DFT results

At the DFT-PBEsol level, a neutral S-on-Al antisite in GaAlS3 in R3c (40-atom cell, from the pure elements) shows a defect formation enthalpy ΔH_f of 5.0 eV. At the DFT-PBEsol level, neutral v_Ge (site 2 of 2) in PbGe3O8 in Immm, no. 71 (vs. pure elements, 24 atoms/cell) shows a defect formation enthalpy ΔH_f of 10.9 eV. According to DFT-PBE, neutral Hg_Se (site 2 of 4) in Hg4SnGeSe8 in C2, no. 5 (vs. pure elements, 28 atoms/cell) has a defect formation enthalpy ΔH_f of 1.1 eV. At the SevenNet-l3i5 (machine-learned potential) level, neutral O_i in A15 Ta3Sb (32-atom simulation cell, Sb-rich chemical potentials) shows a defect formation enthalpy ΔH_f of -1.8 eV. According to PET-OMAD-S (machine-learned potential), neutral v_Au in Au2Bi in Fd-3m, no. 227 (24-atom simulation cell, Bi-rich chemical potentials) has a defect formation enthalpy ΔH_f of 0.6 eV. According to DFT-PBEsol, neutral v_Si (site 6 of 7) in ordered Sn0.125Si0.875 in P3m1, no. 156 (32-atom simulation cell, Sn-rich chemical potentials) has a defect formation enthalpy ΔH_f of 0.9 eV. According to WC, neutral S_i in lithium sulphide in I4/mmm, no. 139 (biaxially strained by -1% in the (001) plane, supercell of 48 atoms, sulfur-rich) (remark: doubtful: it includes the strain energy of another functional's geometry) has a defect formation enthalpy ΔH_f of 1.6 eV. According to DFT-PBEsol, neutral Hf_Nb in HfNbCN in R3m, no. 160 (vs. pure elements, 28 atoms/cell) has a defect formation enthalpy ΔH_f of -1.1 eV. At the DFT-PBE level, neutral Ga_i in In2GaAlN4 in I-4, no. 82 (vs. pure elements, 32 atoms/cell) shows a defect formation enthalpy ΔH_f of 6.3 eV. According to DFT-r2SCAN, neutral v_O in stannic oxide in P3_221, no. 154 (27-atom simulation cell, Sn-rich chemical potentials) has a defect formation enthalpy ΔH_f of 0.2 eV. According to DFT-PBEsol, neutral Si_Pd in PtPdSi in I-4m2, no. 119 (vs. pure elements, 24 atoms/cell) has a defect formation enthalpy ΔH_f of 1.9 eV. According to PBE+D3, neutral Si_i in Zn2GeSiN4 in Pc, no. 7 (vs. pure elements, 32 atoms/cell) (remark: doubtful: it includes the strain energy of another functional's geometry) has a defect formation enthalpy ΔH_f of 5.9 eV. According to DFT-r2SCAN, a neutral Nb vacancy (site 1 of 2) in TaNbN2 in Cm (24-atom cell, from the pure elements) has a defect formation enthalpy ΔH_f of 3.5 eV. According to DFT-PBEsol, neutral v_As (next to 4 Ga) in ordered Ga0.8Al0.2As in I-4, no. 82 (vs. pure elements, 30 atoms/cell) has a defect formation enthalpy ΔH_f of 3.3 eV. At the BLYP level, a neutral Ge vacancy (5-fold site) in LaTiGe2 in Cmcm (32-atom cell, from the pure elements) (remark: doubtful: it includes the strain energy of another functional's geometry) shows a defect formation enthalpy ΔH_f of 2.1 eV. At the AM05 level, a neutral B interstitial in HfWN2 in P-6m2 (32-atom cell, from the pure elements) (remark: doubtful: it includes the strain energy of another functional's geometry) shows a defect formation enthalpy ΔH_f of 0.9 eV. According to DFT-r2SCAN, neutral v_Al (next to 6 Al and 6 Ti) in Ti3Ta3Al2C4 in P3m1, no. 156 (vs. pure elements, 48 atoms/cell) has a defect formation enthalpy ΔH_f of 3.2 eV. According to DFT-r2SCAN, neutral v_Ga (next to 2 As and 2 P) in ordered GaP0.5As0.5 in C2, no. 5 (vs. pure elements, 36 atoms/cell) (remark: doubtful: it includes the strain energy of another functional's geometry) has a defect formation enthalpy ΔH_f of 4.3 eV. According to PET-MAD-S 1.6 (machine-learned potential), neutral Va_V in TiVS4 in P-3m1, no. 164 (in-plane strain: -2.4% biaxial, plane: (0001), cell size: 24 atoms, μ_i = μ_i(pure element)) (remark: doubtful: it includes the strain energy of another functional's geometry) has a defect formation enthalpy ΔH_f of 5.3 eV. According to MACE-MPA-0 (machine-learned potential), neutral v_Mg in a sheet of ordered Mg0.5Cd0.5Cl2 (vs. pure elements, 24 atoms/cell) has a defect formation enthalpy ΔH_f of 6.5 eV. According to DFT-PBE, a neutral Li interstitial in CsCl-type CsBr in Pm-3m (32-atom cell, Br-rich) (remark: doubtful: it includes the strain energy of another functional's geometry) has a defect formation enthalpy ΔH_f of 2.5 eV. At the PBE+D3 level, a neutral P vacancy in Ga3PAsSb in P3m1 (24-atom cell, from the pure elements) (remark: doubtful: it includes the strain energy of another functional's geometry) shows a defect formation enthalpy ΔH_f of 1.8 eV. At the DFT-PBE level, neutral H_i in bixbyite indium sesquioxide in Ia-3, no. 206 (40-atom simulation cell, In-rich chemical potentials) (remark: doubtful: it includes the strain energy of another functional's geometry) shows a defect formation enthalpy ΔH_f of 0.5 eV. According to DFT-PBEsol, a neutral Mg-on-Si antisite in Mg2SnSiN4 in C2 (32-atom cell, from the pure elements) has a defect formation enthalpy ΔH_f of 5.7 eV.